First-principles data

With r2SCAN+U, we obtain for monoclinic Ba5Mo2O10 in No. 9 a K_0 of 77 GPa. Calculations on tetragonal BaSn2Sb2 in No. 139 with r2SCAN+rVV10 yield an imaginary part of the interband dielectric function at 3 eV of 16 and an imaginary part of the interband dielectric function at 5 eV of 6.8. With r2SCAN+rVV10, we obtain for Ca4CeTh3As8 in R-3m an energy above the hull (EAH) of 1 meV atom⁻¹, a cohesive energy per atom of 5.12 eV/atom, a density of 6.13 g/cm3 and a formation energy E_f calculated with spin–orbit coupling (SOC) of -1.578 eV/atom. With r2SCAN+U+rVV10, we obtain for KMgMoCl6 in P-31c a calculated energy band gap of 3.92 eV.